Simulation summary

Calculations on AlP (F-43m) (in shear on (111) along [1-10], other stresses relaxed) with r2SCAN yield a separation of the aluminum–phosphorus neighbours most extended by the load when sheared to 38.5% strain of 2.454 Å.